LiNbO3-type SnZnO<sub>3</sub> in R3c by HSE06 => total magnetic moment per atom 0.0 μB per atom
CuPt<sub>4</sub>Fe<sub>3</sub> in P4/mmm by r2SCAN => total magnetic moment per atom 1.4 μB per atom
AlFe<sub>4</sub> in I4/m by r2SCAN => total magnetic moment per atom 2.0 μB per atom
LiSnP in R-3m by r2SCAN+rVV10 => total magnetic moment per atom 0.0 μB per atom
D019 Ti3In in P63/mmc by PBEsol => total magnetic moment per atom 0.0 μB per atom
Ga<sub>3</sub>Ru<sub>4</sub>V in R-3m by r2SCAN => total magnetic moment per atom 0.0 μB per atom
PbFCl-type NdOCl by HSE06 (remark: 4f moments left out) => total magnetic moment per atom 0.0 μB per atom
ZnNi<sub>2</sub>Sc<sub>2</sub> in Immm by r2SCAN => total magnetic moment per atom 0.0 μB per atom